Calculated properties

According to r2SCAN-D4//ωB97X-D3(BJ), the gas-phase dissociative electron attachment e⁻ + Si(CH2SiMe3)(OMe)3 → Si(CH2SiMe3)(OMe)2 + OCH3⁻ (remark: not checked against measurements) has a reaction threshold energy from thermochemistry at 0 K of 3.48 eV.
According to ωB97M-V//ωB97X-D3(BJ), the gas-phase dissociative ionization e⁻ + BH2(NMe2) → BH2 + NMe2⁺ + 2 e⁻ (remark: not checked against measurements; a ground state's spin is unsure; the ion is taken intact, though it has a lower isomer) has a reaction threshold energy from thermochemistry at 0 K of 14.52 eV.
At the r2SCAN-D4//ωB97X-D3(BJ) level, the gas-phase dissociative ionization e⁻ + SiCl2(py) → SiCl(py)⁺ + Cl + 2 e⁻ (py: pyridine) (remark: not checked against measurements) shows a reaction threshold energy from thermochemistry at 0 K of 10.08 eV.
At the ωB97M-V//ωB97X-D3(BJ) level, the gas-phase dissociative electron attachment e⁻ + SiFClBr2 → SiFClBr + Br⁻ (remark: not checked against measurements) shows a reaction threshold energy from thermochemistry at 0 K of 0.74 eV.